Q: What does r²SCAN+rVV10 give for a 3-atom Rh cluster on Si(111), with one CH3 on each top Si atom (lowest flat-lying form) (remark: may include a change of the surface itself; an atom lies within the surface; the lowest form lies wholly beneath the top layer; the flat form may be barely stable, or a saddle; the flat form isn't level)?
A: The shortest Rh-Rh internuclear distance in the cluster is 2.75 Å, the shortest distance to a surface Si atom is 2.32 Å, the net spin magnetisation of the cluster by Hirshfeld partitioning is 0.0 Bohr magnetons and the cluster adhesion energy referenced to the unrelaxed gas-phase cluster in its supported shape (positive means bound) is 12.49 eV.